[r2SCAN] cubic Pt3O4 (Pm-3n), uniaxial strain ∥ [001]: -1.5%: energy relative to the unstrained cell = 2.013 meV/atom, uniaxial stress, positive in tension = -3.289 GPa
[PET-OMat-S (machine-learned potential)] hexagonal UPt2Sn (P6_3/mmc), under biaxial strain of +0.8% in the (0001) plane (remark: doubtful: it relaxed to a cell whose proportions differ from the given one's by over 8%): energy relative to the unstrained cell = 1.022 meV/atom, mean in-plane stress, positive in tension = 0.892 GPa
[N12] B20 CoSi, under biaxial strain of +3% in the (110) plane: energy relative to the unstrained cell = 22.41 meV/atom, mean in-plane stress, positive in tension = 10.86 GPa
[PET-OMat-S (machine-learned potential)] tetragonal LaPtGaN (P4/nmm), uniaxial strain ∥ [100]: +2.4%: energy relative to the unstrained cell = 2.573 meV/atom, uniaxial stress, positive in tension = 2.088 GPa
[r2SCAN] tetragonal RuCo2NiAl4 (P4/mmm), under biaxial strain of +1.2% in the (100) plane (remark: doubtful): energy relative to the unstrained cell = 3.728 meV/atom, mean in-plane stress, positive in tension = 4.055 GPa
[CHGNet 0.3.0 (machine-learned potential)] orthorhombic Ti5Cu6Al (Immm), ε_biax = +1.6% in the (010) plane, all other strains zero: energy relative to the unstrained cell = 5.022 meV/atom, mean in-plane stress, positive in tension = 3.416 GPa
[rev-vdW-DF2] InGa2TeSe2 (P3m1), +2% biaxial strain in the (0001) plane: energy relative to the unstrained cell = 5.365 meV/atom, mean in-plane stress, positive in tension = 1.512 GPa
[r2SCAN] cubic HgTe (F-43m), under biaxial strain of -1% in the (110) plane: energy relative to the unstrained cell = 1.397 meV/atom, mean in-plane stress, positive in tension = -0.641 GPa
[PBEsol+SOC] RbUO3Cl (P21/m), +2% uniaxial strain along [100]: energy relative to the unstrained cell = 1.112 meV/atom, uniaxial stress, positive in tension = 0.856 GPa
[PET-OMat-S (machine-learned potential)] tetragonal CrCoPt6 (P4mm), under biaxial strain of -2% in the (001) plane: energy relative to the unstrained cell = 9.885 meV/atom, mean in-plane stress, positive in tension = -5.763 GPa
[PBEsol] NbW4Mo5 (P4/mmm), +2% uniaxial strain along [001] (remark: doubtful): energy relative to the unstrained cell = 8.002 meV/atom
[r²SCAN+D3(BJ)-ATM] monoclinic NbP2 (C2/m), under biaxial strain of +1% in the (001) plane: energy relative to the unstrained cell = 3.104 meV/atom, mean in-plane stress, positive in tension = 3.014 GPa
[rev-vdW-DF2] trigonal Sn5S7 (P-3m1), under biaxial strain of -0.8% in the (0001) plane (remark: doubtful): energy relative to the unstrained cell = 0.743 meV/atom
[MACE-MPA-0 (machine-learned potential)] hexagonal V2GaC (P6_3/mmc), ε_biax = +2.4% in the (10-10) plane, all other strains zero: energy relative to the unstrained cell = 15.89 meV/atom, mean in-plane stress, positive in tension = 8.275 GPa
[MACE-MPA-0 (machine-learned potential)] trigonal RbCrVCl6 (P-31c), ε_biax = +1.5% in the (0001) plane, all other strains zero: energy relative to the unstrained cell = 2.247 meV/atom, mean in-plane stress, positive in tension = 0.802 GPa
[PET-OMat-S (machine-learned potential)] cubic Pt7Cu (Fm-3m), under biaxial strain of +1% in the (001) plane: energy relative to the unstrained cell = 1.454 meV/atom, mean in-plane stress, positive in tension = 1.504 GPa
[r2SCAN] tetragonal HgTa2O6 (P4_2/mnm), under biaxial strain of +1.5% in the (001) plane: energy relative to the unstrained cell = 4.208 meV/atom, mean in-plane stress, positive in tension = 3.749 GPa
[PET-MAD-S 1.6+D3(BJ) (machine-learned potential)] InGa5P2Sb4 (P3m1), +1.5% biaxial strain in the (0001) plane: energy relative to the unstrained cell = 4.341 meV/atom, mean in-plane stress, positive in tension = 1.714 GPa
[PET-OMat-S (machine-learned potential)] SmAsO4 (I41/a), +1.6% biaxial strain in the (001) plane: energy relative to the unstrained cell = 5.102 meV/atom, mean in-plane stress, positive in tension = 3.933 GPa
[PBEsol] tetragonal Hf2Ge (I4/mcm), uniaxial strain ∥ [001]: +1%: energy relative to the unstrained cell = 1.357 meV/atom, uniaxial stress, positive in tension = 2.329 GPa
[SevenNet-0 (machine-learned potential)] hexagonal U2Ni3Al (P6_3/mmc), uniaxial strain ∥ [11-20]: +0.8%: energy relative to the unstrained cell = -7.135 meV/atom, uniaxial stress, positive in tension = -4.325 GPa
[PET-OMat-S (machine-learned potential)] monoclinic CoNiAgSb4 (C2/m), ε_biax = +1% in the (010) plane, all other strains zero: energy relative to the unstrained cell = 2.338 meV/atom, mean in-plane stress, positive in tension = 1.733 GPa
[PBEsol] monoclinic Ba2Sr4N3H3 (C2/m), ε_biax = +1.5% in the (010) plane, all other strains zero: energy relative to the unstrained cell = 2.442 meV/atom, mean in-plane stress, positive in tension = 1.274 GPa
[r²SCAN+D3(BJ)] trigonal Ca2PbCl6 (P-31m), under biaxial strain of +0.75% in the (0001) plane: energy relative to the unstrained cell = 0.375 meV/atom, mean in-plane stress, positive in tension = 0.382 GPa